{"formula": "amorphous phase of InGaZnO4 (3 K/ps quench)", "case": "In atom (bonded to 7 O; 3.97 Å from the defect) at an O vacancy holding one H (charge +1; as H on metal; the missing O was bonded to 2 In and 2 Zn; nearest metals Zn at 1.9 Å, In at 2.0 Å, Zn at 2.3 Å, In at 2.4 Å and Ga at 3.4 Å)", "xc": "HSE06 on r2SCAN geometries", "remark": "such values missed their lab check, which had only other elements; a learned potential made the glass", "¹¹⁵In quadrupolar coupling constant C_Q [MHz]": -203}
{"formula": "amorphous In-Ga-Zn oxide (In:Ga:Zn = 3:2:1)", "case": "In atom (bonded to 6 O and 1 H; to 6 O without the defect; 2.26 Å from the defect) at interstitial H (charge -1; as H on metal; nearest metals Ga at 1.6 Å, In at 2.3 Å, Zn at 2.7 Å, In at 2.8 Å and In at 3.3 Å)", "xc": "r2SCAN", "remark": "such values missed their lab check, which had only other elements; a learned potential made the glass; usually not the lowest form at this charge", "¹¹⁵In quadrupolar coupling constant C_Q [MHz]": -198, "quadrupole asymmetry parameter η": 0.15}
{"formula": "amorphous form of In2O3", "case": "In atom (bonded to 4 O at 2.09 to 2.13 Å), defect-free, melt-quenched sample 6", "xc": "LAK on r2SCAN geometries", "remark": "such values missed their lab check, which had only other elements; a learned potential made the glass; the sign means little, as η is near 1", "¹¹⁵In quadrupolar coupling constant C_Q [MHz]": -274}
{"formula": "amorphous ternary oxide containing indium and gallium in a mole ratio of 2 to 1", "case": "In atom (bonded to 6 O; 3.60 Å from the defect) at an O vacancy holding one H (charge -1; as H on metal; the missing O was bonded to 1 In and 2 Ga; nearest metals In at 1.7 Å, Ga at 1.9 Å, Ga at 2.4 Å, In at 3.2 Å and Ga at 3.4 Å)", "xc": "HSE06 on r2SCAN geometries", "remark": "such values missed their lab check, which had only other elements; a learned potential made the glass; it may ionize in a larger cell; metals trap two of the electrons, and in HSE06 such forms are almost never as stable as charge +1", "¹¹⁵In quadrupolar coupling constant C_Q [MHz]": 335}